Computed values

According to rev-vdW-DF2, the reaction MoCp(CO)* → Mo(CO)* + (Cp)* on Mo(110) (remark: this method puts whole depositions too far uphill; close to its periodic image, so may depend on the cell's size) has a reaction energy for separately adsorbed reactants and products of 0.33 eV. At the RPA+rSE@PBEsol//r2SCAN+rVV10 level, Mo(CO)6 on an unpassivated Ge(100) wafer surface, p(2×2) with buckled dimers (intact molecule, surface coverage 0.78 nm^-2) (remark: not checked against measurements; at best metastable, as a reacted form is lower in r2SCAN+rVV10) shows an adsorption energy (negative if bound) of -0.48 eV. At the PBEsol ΔSCF on r2SCAN+rVV10 geometries level, a surface O atom (bonded to Si, and to Hf of the adsorbate; accepting an H bond from O; 0.4 Å below the adsorbate-free surface's top heavy atom) beside reacted Hf(NEtMe)4 (turned into C12H33HfN4 (with H from the slab, on O)) on amorphous SiO2 with 4.1 OH groups/nm² (at a coverage of 0.69/nm²) (remark: its lab check passed, but had no case like this; one small patch, and a learned potential made the glass; the surface is metastable, as it has a lower form; other products may be lower) shows a BE(O 1s) relative to E_vac of the surface prior to adsorption (single-line experimental calibration) of 536.39 eV and an O 1s binding energy shift relative to the substrate peak of -1.77 eV. At the HSE06 on r2SCAN geometries level, a Zn atom (bonded to 4 O; 3.51 Å from the defect) at an O vacancy (charge +2; the missing O was bonded to 3 In and 1 Zn; nearest metals In at 2.2 Å, In at 2.4 Å, In at 2.8 Å, In at 3.3 Å and Zn at 3.5 Å) in low-density a-InGaZnO4 (ρ = 5.53 g/cm³) (remark: such values missed their lab check; a learned potential made the glass; includes a lasting rearrangement of the glass) shows a ⁶⁷Zn quadrupolar coupling constant C_Q of 30.3 MHz. At the DFT-r2SCAN level, the fluorine-hydrogen pair (F(O)–H(i)) in m-HfO2 (at the O site with 3 Hf neighbors (average distance 2.08 Å), spin moment 0 μB in the 0 charge state and 1 μB in the -1 charge state) (remark: one charge is never the lowest (negative U); one charge would lose its carrier to a band; from an extrapolated curve; such barriers missed their lab check, and real ones can be far lower) shows an electron capture barrier E_b (classical, CCD, initial charge state q = 0) of 0.28 eV and a Marcus barrier for electron capture in charge state 0 of 0.30 eV. According to DFT-r2SCAN, interstitial Cu in zinc-blende AlAs (F-43m) has a nearest-neighbor Cu-Al distance (charge state -1) of 2.41 Å. At the r2SCAN-D4//ωB97X-D3(BJ) level, GeI⁺ formation from gas-phase GeBrI (e⁻ + GeBrI → GeI⁺ + Br + 2e⁻) (remark: not checked against measurements) shows a thermochemical onset at 0 K of 10.73 eV. At the optB86b-vdW on r2SCAN geometries level, vacancy-assisted zinc migration in TiC (Fm-3m) (substitutional on the C site, paired with V_C) (remark: not checked against measurements) shows a solute–vacancy binding energy (positive = attractive) of 0.10 eV.